Calculations on NiB in P63/mmc with r²SCAN yield a magnetic moment of 0.0 μB per atom.